{"compound": "the reaction Ir(C2H4)2(acac)* → Ir(C2H4)(acac)* + C2H4* on Ir(211) precovered with 4.4 Al per nm²", "system": "1.82 nm² cell, acac: acetylacetonate", "method": "harmonic transition-state theory on r2SCAN+rVV10//rev-vdW-DF2", "remark": "the same calculation in rev-vdW-DF2 missed its lab check on clean surfaces' barriers; an adsorbed state may be short-lived; DFT didn't follow the whole path; may be too fast, as any rise to the separated fragments isn't counted", "log10 of the rate constant of the forward reaction in s⁻¹ at 200 °C": 7.0, "log10 of the rate constant of the forward reaction in s⁻¹ at 300 °C": 8.2, "log10 of the rate constant of the forward reaction in s⁻¹ at 400 °C": 9.2}